Simulation summary

Crystal  Case  Functional  Remark  Result
α-cristobalite SiO2(101) surface with a single-silanol density of 4.9 nm⁻²  reaction O-Zr(NMe2)3* + NH3 → O-Zr(NH2)(NMe2)2* + HNMe2 (co-reactant's ligand exchange; following O-H* + Zr(NMe2)4 → O-Zr(NMe2)3* + HNMe2; the grafted Zr is bonded to one O and one OH of the surface), 1.63 nm² slab cell  r2SCAN+rVV10  -  QTAIM (Bader) charge of the reacting Zr atom at the transition state 2.54 e; QTAIM (Bader) charge of the reacting H atom at the transition state 0.47 e
β-ZrF4(100) surface  ligand transfer F* + AlCl2(CH3) → Cl* + AlFCl(CH3), which hands Cl to a top Zr atom (originally bonded to 6 F), lateral cell area of 1.54 nm²  r2SCAN+rVV10  -  TS Bader partial charge on the reacting Zr atom 2.83 e; TS Bader partial charge on the reacting F atom -0.84 e; TS Bader partial charge on the reacting Al atom 2.48 e; TS Bader partial charge on the reacting Cl atom -0.63 e
hydroxylated monoclinic ZrO2(-111), with 4.5 bridging OH per nm²  reaction MoCl5 → MoCl4* + Cl* at a full inhibitor layer of acetic acid (bound by AcOH + OH* → C2H3O2* + H2O; 4.5 per nm²), less one molecule per cell,, 1.33 nm² cell  r2SCAN+rVV10  an unconfirmed saddle  partial charge of the reacting Zr atom at the transition state from Bader analysis 2.65 e; partial charge of the reacting O atom at the transition state from Bader analysis -1.27 e; partial charge of the reacting Mo atom at the transition state from Bader analysis 2.12 e; partial charge of the reacting Cl atom at the transition state from Bader analysis -0.52 e